[DFT-LDA] CoSn (No. 194): density of states within about 0.2 eV of the Fermi level = 1.012 states/eV per atom, mean Fermi velocity = 2.985 10⁵ m/s
[DFT (PBEsol)] (11-20)-oriented GdPtP surface (No. 187), 8.2 Å film: density of states within about 0.2 eV of the Fermi level = 0.396 states/eV per atom, spin polarisation near the Fermi level = 4.34 %, largest spin moment on one atom = 6.952 μB